- ZnCdSeTe (space group R3m), Al_Zn, x_Al = 25%: PBE+rVV10L (remark: doubtful) total spin magnetic moment of the cell 0.000 Bohr magnetons, maximum site-projected spin moment 0.000 Bohr magnetons
- TiHf₃O₈ (space group Fmm2), La_Hf (8-fold site), 1-in-6 replacement: PW91 (remark: doubtful) total spin magnetic moment of the cell 0.996 Bohr magnetons
- SnZrS₃Se (space group P3m1), Sb_Sn, 1-in-4 replacement: DFT (LDA) (remark: doubtful) total spin magnetic moment of the cell 0.000 Bohr magnetons, maximum site-projected spin moment 0.000 Bohr magnetons
- sinoite (disilicon dinitride oxide), P_O, x_P = 16.7%: WC total spin magnetic moment of the cell 1 Bohr magnetons, maximum site-projected spin moment 0.315 Bohr magnetons
- B₂Al₃P₄As (space group R3m), Ge_P (site 2 of 4), 1-in-16 replacement: r2SCAN+D3(BJ) (remark: doubtful: the moment doesn't fit the electron count, so bands are partly filled on this k-mesh) total spin magnetic moment of the cell 0.517 Bohr magnetons, maximum site-projected spin moment 0.030 Bohr magnetons
- LaAlO3 (space group Imma), Ce substituting for La, 12.5% Ce: DFT-PBEsol total spin magnetic moment of the cell 1 Bohr magnetons, maximum site-projected spin moment 0.976 Bohr magnetons
- CoFeF₄ (space group Cmmm), neutral Va_F (next to 2 Co and 1 Fe), periodic cell with 24 atoms: RPBE (remark: doubtful: the moment doesn't fit the electron count, so bands are partly filled on this k-mesh) total spin magnetic moment of the cell 5.607 Bohr magnetons, maximum site-projected spin moment 3.731 Bohr magnetons
- ilmenite-type LiNbO3 (space group R-3), neutral Nb interstitial, 40-atom cell: DFT (LDA) total spin magnetic moment of the cell 0.951 Bohr magnetons, maximum site-projected spin moment 0.110 Bohr magnetons
- rutile HfO2 (space group P42/mnm), F substituting for O, 12.5% F: DFT-r2SCAN total spin magnetic moment of the cell 0.970 Bohr magnetons, maximum site-projected spin moment 0.350 Bohr magnetons
- NbTaLi₂O₆ (space group R3), Sn_Nb, 1-in-4 replacement: RPBE total spin magnetic moment of the cell 1 Bohr magnetons, maximum site-projected spin moment 0.177 Bohr magnetons
- MoWSTe₃ (space group P3m1), neutral Va_S, periodic cell with 24 atoms: rVV10 (remark: doubtful) total spin magnetic moment of the cell 0.125 Bohr magnetons, maximum site-projected spin moment 0.036 Bohr magnetons
- M'-yttrium orthotantalate (space group P2/c), neutral Va_Ta, periodic cell with 24 atoms: DFT-PBE total spin magnetic moment of the cell 5 Bohr magnetons
- GeSiO₄ (space group I4̄), Al_Si, +2.25% biaxial strain in the (001) plane, 1/4 doping: DFT-r2SCAN total spin magnetic moment of the cell 1 Bohr magnetons, maximum site-projected spin moment 0.190 Bohr magnetons
- HgCd2S2Se (space group P3m1), Mn substituting for Cd (next to 4 S), 1 in 8: DFT-PBE (remark: doubtful) total spin magnetic moment of the cell 4.991 Bohr magnetons
- ZnCdSSe (space group Pmc2₁), neutral Va_Zn, periodic cell with 32 atoms: DFT (LDA) (remark: doubtful: the moment doesn't fit the electron count, so bands are partly filled on this k-mesh) total spin magnetic moment of the cell 0.530 Bohr magnetons, maximum site-projected spin moment 0.090 Bohr magnetons
- ZnCdMg₂S₄ (space group R3̄m), Cl_S (next to 3 Cd and 3 Mg), x_Cl = 25%: DFT (LDA) (remark: doubtful) total spin magnetic moment of the cell 0.250 Bohr magnetons, maximum site-projected spin moment 0.068 Bohr magnetons
- AlGa₅As₆ (space group C222), neutral Va_As (next to 1 Al and 3 Ga), periodic cell with 24 atoms: DFT-PBE (remark: doubtful) total spin magnetic moment of the cell 0.072 Bohr magnetons, maximum site-projected spin moment 0.009 Bohr magnetons
- W2S3Se (space group C2/m), Bi substituting for W (next to 4 S and 2 Se), 1 in 8: PBE+D3(BJ) (remark: doubtful) total spin magnetic moment of the cell 0.255 Bohr magnetons, maximum site-projected spin moment 0.031 Bohr magnetons
- vanadium difluoride (VF₂) (space group P4₂/mnm), O_F, +0.5% biaxial strain in the (001) plane, 1/16 doping: DFT-PBEsol total spin magnetic moment of the cell 23 Bohr magnetons, maximum site-projected spin moment 2.580 Bohr magnetons
- HfZrSi2O8 (space group Cm), V substituting for Si (site 2 of 2), 12.5% V: DFT-PBEsol total spin magnetic moment of the cell 1 Bohr magnetons, maximum site-projected spin moment 0.662 Bohr magnetons
- silicon(IV) oxide (SiO₂) (space group I4/mcm), neutral Va_Si, periodic cell with 24 atoms: rev-vdW-DF2 total spin magnetic moment of the cell 4 Bohr magnetons, maximum site-projected spin moment 0.738 Bohr magnetons
- marcasite-type ruthenium diphosphide, neutral Va_P, periodic cell with 24 atoms: vdW-DF2 (remark: doubtful) total spin magnetic moment of the cell 0.003 Bohr magnetons, maximum site-projected spin moment 0.001 Bohr magnetons
- ZnMgO₂ (space group P3m1), Cu_Zn (site 3 of 4), 1-in-12 replacement: DFT-r2SCAN total spin magnetic moment of the cell 1 Bohr magnetons, maximum site-projected spin moment 0.617 Bohr magnetons
- PbEuS₂ (space group R3̄m), Li_Pb, x_Li = 25%: DFT-PBE total spin magnetic moment of the cell 27 Bohr magnetons, maximum site-projected spin moment 6.479 Bohr magnetons